Mg3CdSe4 in P-43m, As-for-Se substitution, 1 in 16; DFT-HSE06 (remark: doubtful: a missing or small moment may come from starting with too little spin, or none); substitutional energy: 3.30 eV
O3-NaCoO2 in R-3m, (11-20) surface, 4.3 Å film; PET-OMat-S+D3(BJ) (machine-learned potential); surface energy γ: 1.46 J/m²
Ag3SbF12 in P-1, Cl-for-F substitution (site 2 of 6), 1 in 24; DFT-r2SCAN; substitutional energy: 1.11 eV
Pt3AuZn4 in P4/mmm; SevenNet-l3i5 (machine-learned potential) (remark: without LO-TO splitting); highest Γ-point phonon frequency: 206 cm⁻¹
Nb2FeB2 in P4/mbm; DFT (LDA); atomic volume: 10.8 Å³/atom
MgZnSnO4 in Cm; DFT-PBEsol; calculated energy gap between occupied and unoccupied states: 0.312 eV
NaC in Immm, Ba substituting for Na, 1 in 16; DFT-PBEsol (remark: doubtful: the moment doesn't fit the electron count, so bands are partly filled on this k-mesh); M_tot per cell: 0.555 μ_B; maximum site-projected spin moment: 0.032 μ_B
LaCrAs2, (11-20)-oriented film, about 8 Å thick (on the ordered crystal's own axes); HSEsol; total magnetic moment per atom: 0.76 Bohr magnetons per atom